DFT results

Q: What does SevenNet-l3i5 (machine-learned potential) give for MgCu2SiSSe3 (space group P1) (P1 ordered phase, 50% dissimilar pairs)?
A: The volume per atom is 21.6 Å³ per atom.

Q: What does LAK give for Cd2Sn2STe3 (space group P4mm) (constrained to the Pb2Sn2STe3 lattice)?
A: The N(E) within ~0.2 eV of E_F is 0.203 states/eV per atom.

Q: What does TPSS give for D019 Co3Mo?
A: The calculated E_gap is 0.00 eV.

Task: estimate the r2SCAN+D3(BJ) result for ZrSeTe (space group C2).
Answer: formation energy -1.31 eV atom⁻¹